Computed values

Crystal, Space group, System, Theory, Remark, ρ(300 K) [μΩ cm], measured
PdAuCuSn2, P3m1, -, DFT-PBEsol, -, 23.3, -
MoAlSi, Fdd2, -, DFT (r2SCAN), -, 32.9, -
AuCd5, P-62m, -, DFT-PBEsol, -, 6.4, -
MgAuAl, Cmcm, -, DFT (r2SCAN), -, 14.0, -
HfPtAgCu, I-4m2, -, DFT-PBEsol, -, 30.1, -
Pd5Zn2Cu, I4/mmm, -, DFT-PBEsol, -, 9.6, -
RhAu2Zn4, I4/mmm, -, DFT-PBEsol, -, 16.3, -
Li2AgSn, Fm-3m, on the lattice of Rh2AgSn, DFT (r2SCAN), doubtful: two programs disagree under PBEsol, 13.8, -
RuO2, P42/mnm, +5.4% shear strain between [110] and [001], DFT (r2SCAN), -, 35.0, unstrained RuO2 (P42/mnm): resistivity = 50 μΩ cm
AlAg, Pmmn, -, DFT-PBEsol, -, 6.5, -
Cu3Au-type TaIr3, -, -, DFT (r2SCAN), -, 7.8, -
TiTa3N4, P-6m2, on the lattice of TiMo3N4, DFT (r2SCAN), -, 37.4, -
W2RhCo, I4/mmm, -, DFT-PBEsol, -, 7.6, -
WZr2TiN4, Pmm2, -, DFT (r2SCAN), -, 49.2, -
PtPdCu6, P4/mmm, on the lattice of PtNiCu6, DFT-PBEsol, -, 2.7, -
Hf4ZrCu, P4/mmm, -, DFT (r2SCAN), -, 64.2, -
VAg, Pmma, -, DFT-PBEsol, -, 30.9, -
Au3AgCu2, P4/mmm, -, DFT-PBEsol, -, 2.9, -
Ca2Ag3, Immm, -, DFT-PBEsol, -, 10.9, -
TiCuGeSi, P4/nmm, -, DFT (r2SCAN), -, 25.6, -
TiAl3, Pmmm, -, DFT-PBEsol, -, 21.7, TiAl3 (phase not stated): resistivity = 16.5 μΩ cm (fused sample)
BaMgPd2Zn, I-4m2, -, DFT (r2SCAN), -, 14.2, -
Sc2SbTe, R3m, -, DFT (r2SCAN), -, 56.8, -
Mo2N, Pmmn, -, DFT-PBEsol, -, 22.9, -